Simulation summary

amorphous SiO2 surface model (OH coverage = 4.1 nm⁻²), band of the symmetric C-H stretch of CH3 bonded to C (2 modes per cell) at the reacting site before the step O-H* + (O)2Hf(NEtMe)2* → (O)3Hf(NEtMe)* + HNEtMe (earlier: Hf(NEtMe)4 binds at O-H and loses NEtMe as HNEtMe, then the grafted group loses NEtMe as HNEtMe to another O-H), slab model with a cell area of 1.5 nm² | r2SCAN+rVV10 (remark: not checked against measurements; one small patch, and a learned potential made the glass) | infrared intensity (per cell, field normal to the surface): 15 km/mol